- RhClI₂, 2D slab: N12 ionisation energy 5.46 eV